DFT results

SrAs₂O₆ (No. 162), self-trapped hole (STH) | r2SCAN meta-GGA | trapping energy: 0.89 eV | level above valence band: 2.20 eV | distortion energy: 1.31 eV | hopping barrier: 0.22 eV
ordered CdTe₀.₇₅S₀.₂₅ (No. 31), excess electron self-trapped as a small polaron | r²SCAN+rVV10 (remark: no self-trapped carrier was found) | trapping energy: 0.00 eV
PrHo3S6 (P21/m), self-trapped electron | r2SCAN meta-GGA (remark: no self-trapped carrier was found) | trapping energy: 0.00 eV
monoclinic germanium phosphide (No. 12), excess electron self-trapped as a small polaron | r²SCAN+rVV10 (remark: no self-trapped carrier was found) | trapping energy: 0.00 eV